Simulation summary

| Formula | Symmetry | Method | Remark | Result | experiment |
|---|---|---|---|---|---|
| Co3Ga2Ge2 | R-3m | r2SCAN | - | theoretical density 8.604 g/cm3; mean nearest-neighbour distance 2.400 Å; a-axis lattice constant 3.979 Å; unit cell dimension c 19.49 Å; ⟨d⟩ from the Ge site to its 7 NNs 2.424 Å | - |
| Hg8Ag intermetallic | I4/mmm | r2SCAN | - | theoretical density 12.91 g/cm3; mean nearest-neighbour distance 3.167 Å; a-axis lattice constant 10.07 Å; unit cell dimension c 4.342 Å; ⟨d⟩ from the Hg site to its 12 NNs 3.273 Å | - |
| Cr5Al2CN2 | R-3m | r2SCAN | not the ground state | theoretical density 5.374 g/cm3; mean nearest-neighbour distance 2.126 Å; a-axis lattice constant 2.877 Å; unit cell dimension c 45.76 Å; mean distance between the Cr site and its first-shell neighbors 2.013 Å | - |
| cubic ZrO2 | Fm-3m | PBEsol | - | theoretical density 6.302 g/cm3; mean nearest-neighbour distance 2.193 Å; a-axis lattice constant 5.064 Å; ⟨d⟩ from the Zr site to its 8 NNs 2.193 Å | density = 5.89 g/cm³ (cubic, single crystal), a = 5.065 Å (cubic) |
| potassium silver gold selenide (K2AgAuSe2) | C2/m | r2SCAN | - | theoretical density 5.090 g/cm3; mean nearest-neighbour distance 2.752 Å; a-axis lattice constant 8.316 Å; cell parameter along the b axis 6.540 Å; unit cell dimension c 6.493 Å; interaxial angle β in the conventional cell 91.69 deg | - |
| Au4Ni | I4/mmm | r2SCAN | - | theoretical density 17.48 g/cm3; mean nearest-neighbour distance 2.745 Å; a-axis lattice constant 2.916 Å; unit cell dimension c 18.92 Å; ⟨d⟩ from the Au site to its 12 NNs 2.869 Å | - |
| Ga2SeS | P21/m | HSE06+D3 | - | theoretical density 4.353 g/cm3; mean nearest-neighbour distance 2.369 Å | - |
| ordered Ca2Sn0.75Ge0.25P2 | P1 | PBEsol | - | theoretical density 3.330 g/cm3; mean nearest-neighbour distance 2.634 Å; a-axis lattice constant 6.948 Å; cell parameter along the b axis 8.230 Å; unit cell dimension c 9.295 Å; mean distance between the Ca site and its first-shell neighbors 3.190 Å | - |
| Co4Al3 intermetallic | I4/mmm | PBEsol | - | theoretical density 6.382 g/cm3; mean nearest-neighbour distance 2.422 Å; a-axis lattice constant 2.895 Å; unit cell dimension c 19.67 Å; ⟨d⟩ from the Co site to its 14 NNs 2.628 Å | - |
| CdSb2 | P-3m1 | r2SCAN | - | theoretical density 6.973 g/cm3; mean nearest-neighbour distance 3.023 Å; a-axis lattice constant 4.203 Å; unit cell dimension c 5.541 Å; d_min(Cd–any atom) 3.077 Å | - |
| Sr4Ga6O12S | I-43m | r2SCAN | - | theoretical density 3.830 g/cm3; mean nearest-neighbour distance 1.991 Å; a-axis lattice constant 9.513 Å; ⟨d⟩ from the Ga site to its 4 NNs 1.841 Å | - |
| MoW2S4Se2 | P-3m1 | r²SCAN+rVV10 | - | theoretical density 7.319 g/cm3; mean nearest-neighbour distance 2.447 Å; a-axis lattice constant 3.254 Å; unit cell dimension c 18.55 Å; ⟨d⟩ from the W site to its 6 NNs 2.481 Å | - |
| Ti4CoAg3 intermetallic | P4/mmm | r2SCAN | - | theoretical density 7.362 g/cm3; mean nearest-neighbour distance 2.769 Å; a-axis lattice constant 2.912 Å; unit cell dimension c 15.27 Å; ⟨d⟩ from the Ag site to its 14 NNs 3.045 Å | - |
| Ti4AlGeC2 | P-6m2 | r2SCAN | - | theoretical density 4.817 g/cm3; mean nearest-neighbour distance 2.286 Å; a-axis lattice constant 3.069 Å; unit cell dimension c 13.31 Å; ⟨d⟩ from the Ti site to its 3 NNs 2.111 Å | - |
| copper bismuth fluoride (CuBi2F8) | C2/m | PBEsol | - | theoretical density 6.907 g/cm3; mean nearest-neighbour distance 2.150 Å; cell parameter along the b axis 3.598 Å; unit cell dimension c 5.665 Å; interaxial angle β in the conventional cell 92.02 deg; ⟨d⟩ from the Cu site to its 4 NNs 2.045 Å | - |
| Mg3La3RuPd2 intermetallic | P-62m | r2SCAN | - | theoretical density 6.284 g/cm3; mean nearest-neighbour distance 2.909 Å; a-axis lattice constant 7.562 Å; unit cell dimension c 4.288 Å; ⟨d⟩ from the Ru site to its 9 NNs 2.867 Å | - |
| AlBSb2 | R3m | r2SCAN | - | theoretical density 4.922 g/cm3; mean nearest-neighbour distance 2.412 Å; a-axis lattice constant 4.033 Å; unit cell dimension c 40.42 Å; mean distance between the Sb site and its first-shell neighbors 2.477 Å | - |
| Sc8Au6CdIn | C2/m | r2SCAN | - | theoretical density 9.152 g/cm3; mean nearest-neighbour distance 2.882 Å; a-axis lattice constant 16.09 Å; cell parameter along the b axis 4.831 Å; unit cell dimension c 8.384 Å; interaxial angle β in the conventional cell 99.91 deg | - |
| ordered Hg0.2Zn0.8S0.8Te0.2 | Imm2 | HSE06 | - | theoretical density 5.264 g/cm3; mean nearest-neighbour distance 2.413 Å; a-axis lattice constant 3.985 Å; cell parameter along the b axis 4.014 Å; unit cell dimension c 28.32 Å; ⟨d⟩ from the Hg site to its 4 NNs 2.664 Å | - |
| titanium molybdenum arsenide (TiMoAs) | P-62m | r2SCAN | - | theoretical density 7.795 g/cm3; mean nearest-neighbour distance 2.576 Å; a-axis lattice constant 6.927 Å; unit cell dimension c 3.364 Å; ⟨d⟩ from the Mo site to its 12 NNs 2.836 Å | - |
| YRh2P2 | P4/nmm | r2SCAN | - | theoretical density 7.453 g/cm3; mean nearest-neighbour distance 2.494 Å; a-axis lattice constant 4.100 Å; unit cell dimension c 9.455 Å; mean distance between the Rh site and its first-shell neighbors 2.372 Å | - |
| Mo4IrCoSi2 | P-4m2 | r2SCAN | - | theoretical density 10.28 g/cm3; mean nearest-neighbour distance 2.609 Å; a-axis lattice constant 4.282 Å; unit cell dimension c 6.086 Å; mean distance between the Mo site and its first-shell neighbors 2.773 Å | - |
| ordered CuScSeTe0.5S0.5 | P1 | r2SCAN | - | theoretical density 5.253 g/cm3; mean nearest-neighbour distance 2.454 Å; a-axis lattice constant 4.156 Å; cell parameter along the b axis 6.365 Å; unit cell dimension c 7.363 Å; ⟨d⟩ from the Sc site to its 4 NNs 2.646 Å | - |
| Cu5CoAl4 intermetallic | P4/mmm | PBEsol | - | theoretical density 6.437 g/cm3; mean nearest-neighbour distance 2.521 Å; a-axis lattice constant 3.033 Å; unit cell dimension c 13.59 Å; ⟨d⟩ from the Cu site to its 8 NNs 2.540 Å | - |
| SiGe3 | R3m | r2SCAN | - | theoretical density 4.633 g/cm3; mean nearest-neighbour distance 2.417 Å; a-axis lattice constant 3.965 Å; unit cell dimension c 38.85 Å; ⟨d⟩ from the Si site to its 4 NNs 2.415 Å | - |
| La2Co2PbGe3Si2 | Ima2 | r2SCAN | - | theoretical density 7.577 g/cm3; mean nearest-neighbour distance 2.469 Å; a-axis lattice constant 6.234 Å; cell parameter along the b axis 12.45 Å; unit cell dimension c 9.902 Å | - |
| Fe2CoMn3Ni2 | R3m | PBEsol | doubtful | theoretical density 9.146 g/cm3; mean nearest-neighbour distance 2.415 Å; a-axis lattice constant 2.436 Å; unit cell dimension c 47.99 Å; ⟨d⟩ from the Mn site to its 12 NNs 2.431 Å | - |
| Nb3Ni2AgAl15 intermetallic | Cm | r2SCAN | - | theoretical density 4.536 g/cm3; mean nearest-neighbour distance 2.667 Å; a-axis lattice constant 5.036 Å; cell parameter along the b axis 8.737 Å; unit cell dimension c 15.22 Å; interaxial angle β in the conventional cell 96.38 deg | - |
| HfAu4 | I4/mmm | r2SCAN | - | theoretical density 17.67 g/cm3; mean nearest-neighbour distance 2.848 Å; a-axis lattice constant 3.560 Å; unit cell dimension c 14.34 Å; ⟨d⟩ from the Hf site to its 12 NNs 2.996 Å | - |
| Rh3Ni intermetallic | R-3m | PBEsol | - | theoretical density 11.88 g/cm3; mean nearest-neighbour distance 2.576 Å; a-axis lattice constant 2.646 Å; unit cell dimension c 25.41 Å; ⟨d⟩ from the Rh site to its 12 NNs 2.639 Å | - |
| Cu4AgSn intermetallic | C2/m | r2SCAN | - | theoretical density 9.360 g/cm3; mean nearest-neighbour distance 2.597 Å; a-axis lattice constant 9.002 Å; cell parameter along the b axis 3.508 Å; unit cell dimension c 5.696 Å; interaxial angle β in the conventional cell 108.5 deg | - |
| CoIrAgCu intermetallic | Pmm2 | r2SCAN | - | theoretical density 12.71 g/cm3; mean nearest-neighbour distance 2.577 Å; a-axis lattice constant 2.669 Å; cell parameter along the b axis 4.588 Å; unit cell dimension c 4.508 Å; ⟨d⟩ from the Ir site to its 12 NNs 2.698 Å | - |